Calculated properties

| formula | space group | system | method | lowest q = 0 optical phonon frequency ν_opt (minus sign if imaginary) [cm^-1] |
|---|---|---|---|---|
| Al3 As3 Ga2 N2 | Cm, #8 | - | PET-OMat-S (machine-learned potential) | 81.34 |
| Sn3Se2Te | P-3m1 | +1.5% biaxial strain in the (0001) plane, other dimensions held | SevenNet-0 (machine-learned potential) | -50.08 |
| zinc-blende InAs | F-43m | -1% biaxial strain in the (001) plane | GFN1-xTB (tight binding) | 230.0 |
| Al2 N1 P1 | P6̄m2, #187 | - | LDA | -315.4 |